Calculated properties

unsupported (011) nanosheet comprising 8 cationic layers of orthorhombic Pca21-Hf0.5Zr0.5O2, polar along c, Hf and Zr ordered in alternate layers, after adsorption of 1 HCl on each face of the 37 Å² cell by PBEsol on r2SCAN+rVV10 geometries (remark: not checked against measurements; includes the effect of the field from its faces' net charge; it may have no barrier to the lower form; rough, as the bare film leaves this phase; only metastable) → average adsorption energy E_ads per HCl molecule, referenced to the clean slab (negative if favourable) -1.111 eV
a free-standing (001) film of 6 cation layers cut from polar orthorhombic (Pca21) HfO2, polar axis c, with 2 × (O added as a peroxide) on each face per 26 Å² cell, faces named by its polarization as cut by r2SCAN on r2SCAN+rVV10 geometries (remark: not checked against measurements; the film left that phase as it relaxed, and what it became depends on the search; rough, as the bare film leaves this phase) → adsorption energy per O atom as peroxide, relative to the bare film and O2 (negative if favorable) 0.367 eV
unsupported (011) nanosheet comprising 8 cationic layers of orthorhombic Pca21-ZrO2, in-plane lattice biaxially strained by -1.5%, c is the polar axis, negative face decorated with H⁺ and positive face with OH⁻, each at 1 per 37 Å² by r2SCAN+rVV10 (remark: not checked against measurements; rough, as the bare film leaves this phase) → adsorption energy ΔE_ads of H2O on the bare slab, normalized per pair of surface charges added (negative if stabilizing) -0.930 eV